With TASK, we obtain for interstitial O near the interface of amorphous HfO2 on amorphous Al2O3 (0.3 Å into the amorphous Al2O3 from interface 2, bonded to 2 Al + 1 Hf at charge 0, bonded to 2 Al + 1 Hf at charge -2) (remark: one site in one model; shallow levels aren't counted; includes a wider rearrangement of the stack; the defect moves or rebonds away from this site) a stable charge with the Fermi level at the VBM of amorphous HfO2 of 0.00 e and a stable charge with the Fermi level at the CBM of amorphous HfO2 of -2 e.